Computed values

monoclinic In2Cu2Se3S (No. 5) was studied in HSE06 hybrid DFT, where its a-axis lattice thermal conductivity at room temperature (BTE, HSE06) equals 5.94 W m-1 K-1, its bb component of the lattice thermal conductivity tensor at room temperature (BTE with HSE06 force constants) equals 5.44 W m-1 K-1, its κL along c at room temperature (HSE06, phonon BTE) equals 5.29 W m-1 K-1, its cutoff MFP giving half of the total lattice thermal conductivity at room temperature by the BTE with the HSE06 hybrid functional equals 214.5 nm, its mean phonon thermal conductivity κph at room temperature for isotopically pure material (Boltzmann transport, HSE06) equals 5.62 W m-1 K-1 and its 4-phonon to total scattering rate ratio τ_4ph⁻¹/τ_tot⁻¹ for heat-carrying modes at room temperature (HSE06) equals 16 %.